formula  system  functional  remark  ionization potential [eV]
Ga4TeSSe2  2D slab  HSE06@PBE  doubtful  5.93